First-principles data

beta-Si3N4 (space group P63/m), Cr on Si's site, charge -2, spin 2, about Cs symmetry, nucleus: N with 2 Si at 1.66 Å and 1 Cr at 1.96 Å, 1.96 Å from the atom with the most spin
functional: PBEsol on HSE06 geometries
remark: the sign means little, as η is near 1
quadrupole coupling eQVzz/h of ¹⁴N: -1.34 MHz